Calculated properties

crystal, system, method, remark, interatomic distance r(Cl–Si) to the 2nd through 3rd closest Si atoms [Å], k_stretch(Cl–Si) for the 2nd–3rd closest Si atoms to Cl [eV/Å²]
3C-carborundum, "interstitial Cl atom (Cl_i), defect charge of +1", GGA-PBEsol, "from a small supercell, whose images affect the defect strongly", 2.39, 5.5